[DFT (r2SCAN)] BBa4O7 [P1, triclinic], dopants far apart (remark: doubtful: the cell, or its vacuum, may be too small for this result): interaction energy of the pair (negative for attraction) = -0.673 eV
[HSE06+D3(BJ)] niobium bismuth sulfide (Nb9Bi2S16) [Cm, monoclinic], intermediate defect pair (remark: doubtful: it includes the strain energy of another functional's geometry): interaction energy of the pair (negative for attraction) = 0.467 eV